Q: What does DFT-r2SCAN give for CaIr2Al9 (P6/mmm)?
A: The imaginary part of the interband dielectric function at 3 eV is 20 and the imaginary part of the interband dielectric function at 5 eV is 6.4.

Task: estimate the DFT-r2SCAN result for NiP (Pbca).
Answer: imaginary part of the interband dielectric function at 0.5 eV 53, imaginary part of the interband dielectric function at 0.75 eV 61, imaginary part of the interband dielectric function at 1 eV 43, imaginary part of the interband dielectric function at 1.25 eV 34, imaginary part of the interband dielectric function at 1.5 eV 24 and imaginary part of the interband dielectric function at 2 eV 23

Q: What does DFT-r2SCAN give for Mg₂AgAu₅ (I4/mmm, No. 139)?
A: The imaginary part of the interband dielectric function at 0.5 eV is 56, the imaginary part of the interband dielectric function at 0.75 eV is 19, the imaginary part of the interband dielectric function at 1 eV is 11, the imaginary part of the interband dielectric function at 1.25 eV is 7.2, the imaginary part of the interband dielectric function at 1.5 eV is 4.9 and the imaginary part of the interband dielectric function at 2 eV is 6.5.

Q: What does DFT-r2SCAN give for Ca₆Ag₁₆N (Im3̄m, No. 229)?
A: The imaginary part of the interband dielectric function at 3 eV is 3.5 and the imaginary part of the interband dielectric function at 5 eV is 4.2.

Task: estimate the DFT-r2SCAN result for Ti₅Co₄Au (P4/mmm, No. 123).
Answer: imaginary part of the interband dielectric function at 3 eV 25 and imaginary part of the interband dielectric function at 5 eV 9.9

Task: estimate the DFT-r2SCAN result for Cs2SrNpO6 (Fm-3m).
Answer: imaginary part of the interband dielectric function at 0.5 eV 4.4, imaginary part of the interband dielectric function at 0.75 eV 0.40, imaginary part of the interband dielectric function at 1 eV 0.00, imaginary part of the interband dielectric function at 1.25 eV 0.00, imaginary part of the interband dielectric function at 1.5 eV 0.09 and imaginary part of the interband dielectric function at 2 eV 0.43

Task: estimate the DFT-r2SCAN result for ZrAuSb₂ (Amm2, No. 38).
Answer: imaginary part of the interband dielectric function at 0.5 eV 41, imaginary part of the interband dielectric function at 0.75 eV 40, imaginary part of the interband dielectric function at 1 eV 28, imaginary part of the interband dielectric function at 1.25 eV 18, imaginary part of the interband dielectric function at 1.5 eV 20 and imaginary part of the interband dielectric function at 2 eV 18

Task: estimate the DFT-r2SCAN result for InGa₉Sn₂ (P4/mmm, No. 123).
Answer: imaginary part of the interband dielectric function at 3 eV 7.3 and imaginary part of the interband dielectric function at 5 eV 1.6

Q: What does DFT-r2SCAN give for GdPdPtIn (P6₃mc, No. 186)?
A: The imaginary part of the interband dielectric function at 3 eV is 10 and the imaginary part of the interband dielectric function at 5 eV is 7.9.

Task: estimate the DFT-r2SCAN result for Ca₃Rh₂Cu (P4/mmm, No. 123).
Answer: imaginary part of the interband dielectric function at 0.5 eV 63, imaginary part of the interband dielectric function at 0.75 eV 64, imaginary part of the interband dielectric function at 1 eV 37, imaginary part of the interband dielectric function at 1.25 eV 24, imaginary part of the interband dielectric function at 1.5 eV 19 and imaginary part of the interband dielectric function at 2 eV 11

Q: What does DFT-r2SCAN give for Y₂B₃C (Pmm2, No. 25)?
A: The imaginary part of the interband dielectric function at 0.5 eV is 24, the imaginary part of the interband dielectric function at 0.75 eV is 15, the imaginary part of the interband dielectric function at 1 eV is 8.4, the imaginary part of the interband dielectric function at 1.25 eV is 7.2, the imaginary part of the interband dielectric function at 1.5 eV is 7.3 and the imaginary part of the interband dielectric function at 2 eV is 9.0.

Task: estimate the DFT-r2SCAN result for Sc3Zr2S8 (C2/m).
Answer: imaginary part of the interband dielectric function at 0.5 eV 2.2, imaginary part of the interband dielectric function at 0.75 eV 4.8, imaginary part of the interband dielectric function at 1 eV 4.7, imaginary part of the interband dielectric function at 1.25 eV 2.2, imaginary part of the interband dielectric function at 1.5 eV 1.8 and imaginary part of the interband dielectric function at 2 eV 1.7

Q: What does DFT-r2SCAN give for Ni₂GeSi (Pmn2₁, No. 31)?
A: The imaginary part of the interband dielectric function at 3 eV is 13 and the imaginary part of the interband dielectric function at 5 eV is 14.

Q: What does DFT-r2SCAN give for Zr5CoZn4 (P4/mmm)?
A: The imaginary part of the interband dielectric function at 0.5 eV is 53, the imaginary part of the interband dielectric function at 0.75 eV is 42, the imaginary part of the interband dielectric function at 1 eV is 31, the imaginary part of the interband dielectric function at 1.25 eV is 25, the imaginary part of the interband dielectric function at 1.5 eV is 23 and the imaginary part of the interband dielectric function at 2 eV is 25.

Task: estimate the DFT-r2SCAN result for ScZrAu2Zn2 (P-3m1).
Answer: imaginary part of the interband dielectric function at 0.5 eV 51, imaginary part of the interband dielectric function at 0.75 eV 41, imaginary part of the interband dielectric function at 1 eV 32, imaginary part of the interband dielectric function at 1.25 eV 19, imaginary part of the interband dielectric function at 1.5 eV 18 and imaginary part of the interband dielectric function at 2 eV 18

Task: estimate the DFT-r2SCAN result for Ba₄Au₃Al (Pmm2, No. 25).
Answer: imaginary part of the interband dielectric function at 0.5 eV 59, imaginary part of the interband dielectric function at 0.75 eV 33, imaginary part of the interband dielectric function at 1 eV 23, imaginary part of the interband dielectric function at 1.25 eV 16, imaginary part of the interband dielectric function at 1.5 eV 16 and imaginary part of the interband dielectric function at 2 eV 8.2